| Compound | Space group | System | Theory | Remark | Result |
|---|---|---|---|---|---|
| monoclinic In₃GaAl₈As₁₂ | Cm | - | SCAN | - | hole mass (harmonic mean over directions) 0.227 m_e |
| triclinic Sn₄Ge₁₀SiC | P1 | - | r²SCAN | - | mean distance from C to its 4 nearest neighbours 2.163 Å |
| trigonal CuMo₇N₈ | P3m1 | distant pair | vdW-DF3-opt1 | doubtful: it includes the strain energy of another functional's geometry | interaction energy of the pair (negative for attraction) 0.203 eV |
| tetragonal HfPd₆In | P4/mmm | Pd_Hf× defect, 32-atom simulation cell, with respect to the elemental phases | SOGGA | - | defect formation energy 4.3 eV |
| orthorhombic LaIrIn₂ | Cmcm | (010) face, 5.1 Å thick | r²SCAN+SOC | - | surface energy 1.0 J/m2 |
| orthorhombic Cu₂CdTiSe₂Te₂ | Fmm2 | - | r²SCAN | - | lattice constant a 8.454 Å; lattice constant b 8.418 Å; lattice constant c 11.70 Å; density 5.590 g/cm³; mean distance to the nearest neighbour 2.501 Å; mean distance from Ti to its 4 nearest neighbours 2.528 Å |
| rhombohedral Zn₂Ga₃Al₆ | R-3m | V_Ga× defect (site 1 of 2), 44-atom host supercell | GGA-PBEsol | - | density of states within about 0.4 eV of the Fermi level 0.361 states/eV per atom |
| YZrCu4Si4 | P4/mmm | - | MS-B86bl | - | density of states within about 0.4 eV of the Fermi level 0.211 states/eV per atom |
| rhombohedral ordered PbS₀.₇₅Se₀.₂₅ | R-3m | Se_S× defect (site 2 of 2), 32-atom simulation cell, with respect to the elemental phases | HSE | doubtful: it includes the strain energy of another functional's geometry | defect formation energy 0.0 eV |
| chalcopyrite AgInTe₂ | - | W_In defect, 1 out of 8 | GGA-PBEsol | - | net spin moment of the cell 1.074 μB; largest spin moment on one atom 0.634 μB |
| tetragonal WPtCu | P4/nmm | (100) face, 4.1 Å thick | BEEF-vdW | doubtful: it includes the strain energy of another functional's geometry | surface energy 2.3 J/m2 |
| KTlI2 | R-3m | (11-20) surface, 7.4 Å film | DFT-LDA | - | ionization energy 5.0 eV |
| monoclinic ordered In₀.₆₂₅Al₀.₃₇₅P | Cm | Ge_P defect (site 1 of 8), 1 out of 16 | r²SCAN+D3(BJ) | doubtful: the moment doesn't fit the electron count, so bands are partly filled on this k-mesh | net spin moment of the cell 0.556 μB; largest spin moment on one atom 0.142 μB |
| Cr3Si-type Ta₃Pt | - | Al_Pt defect, 1 out of 8 | PET-OMat-S (machine-learned potential) | - | substitution energy 1.0 eV |
| orthorhombic Al₂SnO₅ | Cmcm | vanadium atom occupying a tin lattice site, 1 out of 6 | r²SCANh | - | calculated gap between filled and empty levels 2.225 eV; net spin moment of the cell 1 μB; largest spin moment on one atom 0.844 μB |
| YPd9In2 | P4/mmm | neutral O interstitial, 24-atom cell | r²SCAN | - | largest shift of a host atom 0.119 Å |